Simulation summary

Crystal; Space group; System; Method; Remark; Result; experiment
YSc2In2N5; I4mm; -; PET-OMat-S (machine-learned potential); -; "second-order elastic constant C44 114.6 GPa; Voigt-Reuss-Hill Poisson ratio ν_VRH 0.238; longitudinal sound speed in the polycrystalline material 6.993 km/s; shear sound speed (polycrystalline) 4.101 km/s; elastic Debye temperature θD 577.9 K"; -
tetragonal BN; I-4m2; neutral boron on the nitrogen site, biaxial ε∥ = -2% on (001), 32 atoms/cell; DFT (PBE); -; "average displacement of first-nearest-neighbor atoms away from the defect site 0.093 Å; maximum host-atom displacement Δr_max 0.149 Å"; -
Si2GeSn; P3m1; (11-20) surface, 8.1 Å film, hydrogen-capped; DFT (PBE); -; calculated E_gap 1.37 eV; -
orthorhombic SnSi5Ge6; Pmm2; neutral interstitial tin, calculated in a cell of 24 atoms; GFN1-xTB (tight binding); -; calculated energy gap between occupied and unoccupied states 0.000 eV; -
tetragonal Hf3CN2; I4/mmm; neutral interstitial oxygen, 30-atom supercell, elemental reference states; DFT (r2SCAN); doubtful; formation enthalpy 0.03 eV; -
InGa2AlO6; R3; Ge substituting for In, 1 in 4; PBE+D3; -; "calculated largest energy gap near the Fermi level 2.340 eV; calculated energy gap between occupied and unoccupied states 0.000 eV"; -
orthorhombic Ti2N2O; Cmc21; neutral nitrogen monovacancy, calculated in a cell of 30 atoms; r²SCAN0; -; "calculated energy gap between occupied and unoccupied states 1.728 eV; M_tot per cell 1 μB; largest on-site spin moment 0.177 μB"; -
ScInO3; R-3; -; MACE-MPA-0 (machine-learned potential); -; atomic volume 12.6 Å3/atom; -
In; -; thin (0001)-oriented layer, around 8 angstroms thick, outermost indium swapped out for germanium; DFT (PBE); -; WF 4.45 eV; -
cubic SnCo2V; Fm-3m; -; DFT (PBEsol); -; net magnetization 0.74 μB/atom; saturation moment per atom 0.302 μB (L2_1 Heusler)
tetragonal Bi2Cl5F; I4/mmm; -; PET-MAD-S 1.6 (machine-learned potential); -; atomic volume 36.1 Å3/atom; -
TiCu2; Cmcm; (001) surface, 4.4 Å film; DFT (LDA); doubtful: this method may have relaxed the cell to another structure than the given one; surface energy σ 1.96 J m⁻²; -
Zn; -; thin (0001)-oriented layer, around 7 angstroms thick, outermost zinc swapped out for silver; DFT (PBE); doubtful; density of electronic states g(E) within roughly 0.2 eV on either side of the Fermi level 0.252 states/eV per atom; -
orthorhombic RbO; Immm; (100) slab, thickness t = 12.5 Å; HSE06@PBE; -; calculated E_gap 2.44 eV; -
hexagonal ordered Ta0.5Nb0.5P; P-6m2; (11-20) slab, thickness t = 6.6 Å; DFT (PBEsol); -; surface energy σ 2.69 J m⁻²; -
alpha-MoB2; P6/mmm; -; r²SCAN+SOC; -; calculated E_gap 0.00 eV; band gap 0 eV (hexagonal, metallic, no gap)
monoclinic ordered Ge0.5Si0.5O2; C2; neutral interstitial fluorine, calculated in a cell of 36 atoms; DFT (PBEsol); -; "M_tot per cell 1 μB; largest on-site spin moment 0.334 μB"; -
tetragonal NbAs; I41md; (110) slab, thickness t = 4.9 Å; DFT (PBEsol); -; "mean nearest-neighbour distance 2.583 Å; geometric slab thickness excluding atomic radii 3.976 Å; min. internuclear distance 2.562 Å"; -
MnRhP4; P2/m; (110) surface, 9.7 Å film; DFT (LDA); -; WF 5.27 eV; -
monoclinic WIrO5; Pm; -; DFT (PBEsol); -; atomic volume 13.1 Å3/atom; -
monoclinic Al2Ga2SbAs3; Pm; -; DFT (r2SCAN); doubtful: it includes the strain energy of another functional's geometry; alloy formation enthalpy from the R3m parent compounds GaAlSb2 and GaAlAs2 21.87 meV per atom; -
MgZn3O4; P3m1; (11-20) surface, 8.0 Å film; DFT (LDA); -; E_vac − E_VBM 6.08 eV; -
rhombohedral Ti3WC4; R-3m; (11-20) slab, thickness t = 7.6 Å; DFT (PBEsol); -; WF 4.09 eV; -
hexagonal PdTiGe; P-62m; (10-10) slab, thickness t = 18.9 Å; DFT (PBEsol); -; density of electronic states g(E) within roughly 0.2 eV on either side of the Fermi level 0.519 states/eV per atom; -